Computed values

[r²SCAN] Cr5Ge in P4/nmm, No. 129: mass density = 7.04 g/cm^3, signed distance to the hull of all other phases (positive above) = 22 meV/atom, cohesive energy (E_coh) = 3.54 eV per atom, DOS at the Fermi level = 0.39 per eV per atom
[r2SCAN+U] CaMnAl2O6 in R-3m (remark: the magnetic order is undecided): net magnetic moment μ = 0.30 μ_B/atom
[r2SCAN+U] CoCrO4H2 in R-3m (remark: with a gain too small to trust): spin-spiral twist rate q = 413 ° per nm, spin-spiral period length 2π/q = 9 Å, angular deviation δθ from collinearity for the nearest twisted spin pair in the magnetic spiral = 60 degrees
[r²SCAN] Li4SbN3 in Ibca, No. 73: E_form = -0.45 eV per atom
[r²SCAN] Mn3RuIr2Si3 in Amm2, No. 38, (122) facet: surface energy γ = 1.99 J/m^2
[r²SCAN] CuBO3 in R-3c, No. 167: E_form = -1.53 eV per atom
[r2SCAN+rVV10] FePdAl2 in Fm-3m, No. 225: mean atomic volume = 13.1 Å3/atom
[r²SCAN] CaPdSn in Pnma, No. 62, (210) facet: surface energy γ = 0.88 J/m^2
[r²SCAN] Ga5Si in P4/mmm, No. 123: E_form = 0.15 eV per atom
[r²SCAN] MgGa2TiO6 in P-3m1, No. 164: mean atomic volume = 12.7 Å3/atom
[r2SCAN+U] Mn2MoO6 in P4_2/mnm, No. 136: maximum magnetic moment on an individual atom = 3.21 μ_B, magnetization = 1.00 T, spin polarization ratio at the Fermi energy (absolute value) = 100 %, energy gain of the FM state over the most stable alternative spin configuration = 34.9 meV per magnetic atom
[r2SCAN+rVV10] InC2 in P21/m: E_form = 0.02 eV per atom
[r²SCAN] Y2ZnRuO6 in P2_12_12_1, No. 19 (remark: the magnetic order is undecided): maximum magnetic moment on an individual atom = 1.23 μ_B, magnetization = 0.19 T, energy gain of the FM state over the most stable alternative spin configuration = 0.2 meV per magnetic atom
[r2SCAN+U] LaCo2AlO5 in P1, No. 1: mass density = 6.37 g/cm^3, signed distance to the hull of all other phases (positive above) = 52 meV/atom
[r²SCAN] Pd5Ge in C2/m: modulus of elasticity in shear = 47 GPa, tensile modulus = 129 GPa
[r2SCAN+rVV10] SrGe6 in R-3m, No. 166: mass density = 5.21 g/cm^3, signed distance to the hull of all other phases (positive above) = 43 meV/atom, cohesive energy (E_coh) = 3.97 eV per atom, DOS at the Fermi level = 0.03 per eV per atom
[r2SCAN+rVV10] La2TiWS6 in P-1, No. 2: E_form = -1.79 eV per atom
[AFQMC on cohesion (against r2SCAN)] Li2Be4SiP2 in I4/mmm, No. 139: change in cohesive energy on going from DFT to auxiliary-field QMC = -0.06 eV per atom
[r2SCAN+rVV10] Mo3Te5 in P-1, No. 2: mean atomic volume = 25.6 Å3/atom
[r2SCAN+rVV10] PdC in P-1, No. 2: mass density = 8.29 g/cm^3, signed distance to the hull of all other phases (positive above) = 72 meV/atom, cohesive energy (E_coh) = 6.01 eV per atom, DOS at the Fermi level = 0.44 per eV per atom
[HSE] CuHg(SeO3)2 in P2_1/c, No. 14: calculated minimum direct energy gap = 3.87 eV
[r2SCAN+rVV10] Fe2HfSe4 in P-1, No. 2: maximum magnetic moment on an individual atom = 3.21 μ_B, magnetization = 0.01 T, energy gain of the FM state over the most stable alternative spin configuration = -281 meV per magnetic atom
[r2SCAN+U] FeInWO6 in P312: calculated E_gap = 2.55 eV
[HSE] In2Te5(I) in Cc, No. 9: calculated minimum direct energy gap = 1.64 eV